We ran DFT (r2SCAN) on amorphous indium zinc oxide (In:Zn = 2:1 in atomic ratio) with interstitial hydrogen (charge +1, as a hydroxyl whose O is bonded to Zn at 2.00 Å, In at 2.19 Å, In at 2.31 Å, with the next O 1.97 Å from H) (remark: a learned potential made the glass; this method's wavenumbers just missed their lab check) and found that its harmonic O-H stretch wavenumber is 3478 cm-1, its O-H bond length is 0.978 Å and its Bader charge of H is 0.60 e.
We ran r2SCAN+rVV10 on the etch step (*N)2(*NH)SiF + COF2(g) → (*N)2SiF2 + *NH(COF) (COF2 breaking the Si-N back bond (to *NH)) on amorphous Si$_3$N$_4$ with surface concentrations [F] = 4.3 nm⁻² and [NH] = 4.3 nm⁻² (at the Si that starts bonded to F at 1.59, N at 1.69, N at 1.80 and N at 1.84 Å, whose 1.69 Å bond breaks, 1.16 nm² cell) (remark: one patch of a glass that a learned potential made; one site of one small amorphous model; the surface is metastable, as it has a lower form) and found that its highest occupied level of the slab (before the step, relative to vacuum) is -6.24 eV and its lowest unoccupied level of the slab (before the step, relative to vacuum) is -2.20 eV.
When a Mn$_{Ti}$ center in tetragonal strontium titanium trioxide (charge -1, spin 2, about C1 symmetry, nucleus: Ti with 6 O at 1.80 to 2.05 Å, 3.89 Å from the atom with the most spin) is calculated with hybrid DFT (HSE06) (remark: some of the distortion may be the host's own), the net spin on the atom (in its Voronoi cell) is 0.023 electrons, the net s spin on the atom (in its PAW sphere) is 0.001 electrons, the net p spin on the atom (in its PAW sphere) is 0.001 electrons and the net d spin on the atom (in its PAW sphere) is 0.024 electrons.
When a single Pt adatom on monolayer 1T-HfS2 is calculated with HSE06//r2SCAN+rVV10 (remark: the same calculation in r2SCAN+rVV10 missed its lab check on barriers), the hopping diffusion barrier in the easiest direction is 0.641 eV.
When an unsupported (111) nanosheet comprising 5 cationic layers of orthorhombic Pca21-HfO$_2$ (polar axis c, with 3 HCl taken up on each face per 45 Å² cell) is calculated with one-shot HSE06 on r2SCAN+rVV10 orbitals and geometries (remark: not checked against measurements; sensitive to the arrangement of H), the change in ionisation energy from the bare film (from the bulk band edge, mean of both faces) is 0.65 eV.
We ran ωB97M-V/C-PCM//B3LYP-D4 on OH⁻ attack on a GeH$_2$F-SiH$_3$ cluster representing SiGe with Ge–Si bond rupture in aqueous medium (3 further explicit waters, etchant at 1 mol/L, associative path) (remark: this method missed its lab check) and found that its Gibbs energy of the reactant complex relative to the separated reactants (25 °C) is 38.4 kJ/mol, its Gibbs energy of the first intermediate relative to the separated reactants (adduct, 25 °C) is -16.4 kJ/mol, its Gibbs energy of the second intermediate relative to the separated reactants (with the bond broken and a new group on the center, 25 °C) is 73.9 kJ/mol, its Gibbs energy of the third intermediate relative to the separated reactants (with the bond broken and a new group on the center, 25 °C) is 67.5 kJ/mol, its Gibbs energy of the fourth transition state relative to the separated reactants (H transfer, 25 °C) is 69.9 kJ/mol and its Gibbs energy of the product complex relative to the separated reactants (25 °C) is -40.4 kJ/mol.
We ran LAK on r2SCAN geometries on CdTe (F-43m) with Li on 6.25% of the Cd sites (9.0×10²⁰ cm⁻³) (periodic array of neutral dopants, at the undoped r2SCAN+rVV10 lattice, no spin-orbit coupling) (remark: the same calculation in HSE06 missed its lab check) and found that its rise of the absorption edge (undoped host with as many holes in rigid bands) is 0.373 eV, its optical effective mass (undoped host with as many holes in rigid bands) is 0.643 m_e and its unscreened plasma energy (undoped host with as many holes in rigid bands) is 1.39 eV.
When an adsorbed tin cluster of 3 atoms on clean GaAs(110) (lowest form found, unreacted with the surface) is calculated with DFT (PBEsol) (remark: the same calculation in r2SCAN+rVV10 missed its lab check; the flat form isn't level), the binding energy per atom against isolated adatoms (positive if bound) is 0.24 eV and the energy to detach one atom as an isolated adatom is 0.38 eV.
We ran r2SCAN ΔSCF on r2SCAN+rVV10 geometries on an O atom (bonded to Mo, and to Ir of the surface) of intact adsorbed MoOCl4 on O-covered Ir(111) (0.25 ML, fcc sites, 2×2) (coverage 0.98 per nm²) (remark: not checked against measurements; at best metastable, as a reacted form is lower) and found that its core-level O 1s binding-energy shift (relative to O bonded to Mo in gaseous MoOCl4, after adding the adsorbate-free surface's work function) is -3.13 eV, its initial-state part of the O 1s shift (relative to O bonded to Mo in gaseous MoOCl4, after adding the adsorbate-free surface's work function) is -0.40 eV and its final-state (screening) part of the O 1s shift (relative to O bonded to Mo in gaseous MoOCl4, after adding the adsorbate-free surface's work function) is -2.73 eV.
We ran DFT (r2SCAN) on Zn-site-doped ZnO (P63mc, [Ge]/([Ge]+[Zn]) = 2.78%, N_Ge = 1.2×10²¹ cm⁻³) (periodic array of neutral dopants, at the undoped r2SCAN lattice, site symmetry 3m, no spin-orbit coupling) (remark: the same calculation in HSE06 missed its lab check; another form is close in energy, and other methods may prefer it) and found that its theoretical change in the band gap on doping (between the host-like band edges) is -0.189 eV.
When Sr+Nb co-substituted HfO$_2$ with the tetragonal P42/nmc structure (cation-site fractions: 3.12% Sr, 6.25% Nb) (stress-free, one quasi-random Hf29Nb2SrO64 cell) is calculated with DFT (r2SCAN) (remark: not checked against measurements; the tetragonal cell is distorted, and is tetragonal only on average), the shortest edge of the pseudocubic cell is 5.091 Å, the middle edge of the pseudocubic cell is 5.097 Å and the longest edge of the pseudocubic cell is 5.171 Å.
When the band of the C-C stretch of CH2 bonded to C and Ru (mixed with the C-C stretch of CH3 bonded to C; one mode per cell) at the reacting site after the step Ru(dmbd)(CO)3 → Ru(dmbd)(CO)2* + CO* (dmbd = 2,3-dimethylbutadiene) on bare W(110) (1.1 nm² cell) is calculated with rev-vdW-DF2 (remark: the product may have lower forms), the mean length of the stretching bonds is 1.429 Å.
We ran optB88-vdW on rev-vdW-DF2 geometries on an ordered monolayer of the carboxylic acid C12H24O3 (R-COOH → RCOO* + H*, R = 11-hydroxyundecyl, H* on a surface anion) on bare rutile TiO2(110) (remark: this kind of calculation missed its lab check; sensitive to the slab's thickness; at one density or more, not every molecule is bonded to the surface; at one density or more, protons moved, so the layer isn't quite the equation's product) and found that its packing density with the lowest energy per molecule (out of 2.61, 3.49 and 5.23) is 2.61 molecules/nm².
When one Cl atom on free-standing monolayer H-phase MoS$_2$ with a single S → O substitution in the upper S layer is calculated with r2SCAN+rVV10 (remark: barely checked against measurements), the binding energy (at its deepest site, against the free atom, positive if bound) is 0.83 eV, the energy relative to ½ Cl2 (at its deepest site) is 0.46 eV and the energy relative to an adatom on the pristine sheet (at its deepest site) is 0.00 eV.
When a surface O atom (bonded to H and Si, and to Si of the adsorbate; donating an H bond to O; 0.1 Å below the adsorbate-free surface's top heavy atom) beside intact adsorbed SiF2 on α-quartz SiO2(0001) with 9.7 geminal silanols per nm² (coverage 0.70 per nm²) is calculated with HSE06 ΔSCF on r2SCAN+rVV10 geometries (remark: its lab check passed, but had no case like this), the core-level O 1s binding energy (from the vacuum level of the adsorbate-free surface, calibrated to one measured line) is 538.81 eV and the core-level O 1s binding-energy shift (relative to the substrate's own line) is 0.83 eV.
When oxygen vacancy near the a-SiO$_2$/a-InGaZnO$_4$ interface (0.8 Å into the amorphous InGaZnO4 from interface 1, total charge +2, reaction: among the atoms of H in the O vacancy + H on a nearby anion, a step that breaks Zn-O, Zn-O, O-H and Si-H and forms Ga-O, Zn-O, Zn-O, O-H and Si-H) is calculated with HISS (remark: one path at one site in one model; a more direct path may be much lower; may include a change elsewhere in the stack; only one step of a longer route, starting from an intermediate; the reactants have a lower arrangement; not checked against measurements), the forward barrier is 1.19 eV.